First-principles data

According to DFT (PBEsol), rhombohedral Ti$_3$CrCN$_3$ [R3m] has a c$_{13}$ of 166.1 GPa, a c$_{33}$ of 490.9 GPa, a c$_{44}$ of 215.4 GPa, a maximum site-projected spin moment of 1.984 μB and a Voigt-Reuss-Hill Poisson ratio ν$_{VRH}$ of 0.219.
According to DFT (PBEsol), tetragonal Pt$_2$CuAl [I4/mmm] has a c$_{13}$ of 191.1 GPa, a c$_{33}$ of 265.6 GPa, a c$_{44}$ of 104.4 GPa, a Voigt-Reuss-Hill Poisson ratio ν$_{VRH}$ of 0.335, a longitudinal sound velocity v$_l$ (polycrystalline) of 4.748 km/s and a polycrystalline transverse sound velocity of 2.364 km/s.
At the DFT (PBEsol) level, trigonal CoAl$_5$ [P$\bar{3}$m1] shows a c$_{13}$ of 63.56 GPa, a c$_{33}$ of 182.6 GPa, a c$_{44}$ of 42.96 GPa, a maximum site-projected spin moment of 0.578 μB, a Voigt-Reuss-Hill Poisson ratio ν$_{VRH}$ of 0.292 and a longitudinal sound velocity v$_l$ (polycrystalline) of 6.743 km/s.
According to r2SCAN meta-GGA, trigonal PtCoGe [P3m1] (remark: doubtful: it relaxed to a cell whose proportions differ from the given one's by over 8%) has a c$_{13}$ of 120.7 GPa, a c$_{33}$ of 141.7 GPa, a c$_{44}$ of 31.44 GPa, a maximum site-projected spin moment of 1.703 μB, a Voigt-Reuss-Hill Poisson ratio ν$_{VRH}$ of 0.381 and a longitudinal sound velocity v$_l$ (polycrystalline) of 4.003 km/s.